First-principles data

- non-crystalline HfO₂ with 6.7 surface OH groups per square nanometer, reaction O-H* + LaCp3 → O-La(C5H5)2* + CpH (LaCp3 = tris(cyclopentadienyl)lanthanum) at a full inhibitor layer of aniline (bound by aniline + OH* → C6H6N* + H2O; 4.2 per nm²), less one molecule per cell,, surface cell area 1.19 nm², p = 10 Pa: transition-state theory on rev-vdW-DF2//r2SCAN+rVV10 (remark: not checked against measurements; a surface atom is drawn up, over an unknown barrier; an unconfirmed saddle; one patch of a glass that a learned potential made; with estimated vibrations) log10 of the rate constant of the reaction from the adsorbed state in s⁻¹ (250 °C) -4.8